Simulation summary

CaAg$_{6}$Al$_{6}$ (C2/m), neutral Ag vacancy (site 2 of 3), 26 atoms/cell by r²SCAN+SOC => density of electronic states g(E) within roughly 0.4 eV on either side of the Fermi level 0.281 states/eV per atom
Ta$_{8}$Ag (C2/m) by PBEsol => mean atomic volume 17.6 A^3/atom